Computed values

With r²SCAN, we obtain for ZnMnInS4 (space group Imma) a magnetic moment of 0.57 μB/atom.